Compound; Case; Method; Remark; Adsorption energy, defined as E(adsorbate/surface) − E(surface) − E(free adsorbate) [eV]
Sn(NMe2)4 adsorbed on dried amorphous SiO2, with strained, exposed Si and 1.4 free OH per nm²; coverage 0.69 per nm², intact; r2SCAN+rVV10; "this method missed its lab check; one small patch, and a learned potential made the glass; the surface is metastable, as it has a lower form"; -3.41